Simulation summary

[r²SCAN] an O vacancy with added 2 F near the interface of amorphous HfO2 on amorphous InGaZnO4, 5.7 Å into the amorphous HfO2 from interface 1 (remark: one site in one model; a lower structure may be missing; not checked against measurements): passivation energy with respect to molecular F2 for EF at midgap of amorphous InGaZnO4 (exothermic < 0) = -5.37 eV, E_pass for passivation with 2 HF molecules and H2 evolution, negative if exothermic, EF = midgap of amorphous InGaZnO4 = 0.26 eV
[r²SCAN] missing nitrogen atom with 2 added fluorine atoms near the interface of Si3N4 with the polar faces of Al0.25Ga0.75N, interface 1: metal-face Al0.25Ga0.75N(0001)/Si3N4, 1.4 Å into Al0.25Ga0.75N (remark: one site in one model; not checked against measurements): passivation reaction energy Er (products minus reactants) using F2 molecules as the reference, with the Fermi level halfway between the Al0.25Ga0.75N band edges = -7.55 eV, passivation reaction energy (negative if exothermic) from 2 HF, releasing H2 (Fermi level at mid-gap of Al0.25Ga0.75N) = -1.91 eV